According to VASP (PBEsol, Makov-Payne), HfO2 with a three-coordinate oxygen atom neighboring tin and niobium at chemical potential Δμ(O) = −3 eV has a trap depth of the first electron of 1.10 eV, a first-electron relaxation energy of 0.662 eV, a defect correlation energy U of 0.292 eV and a binding energy (BE) of -0.00111 eV.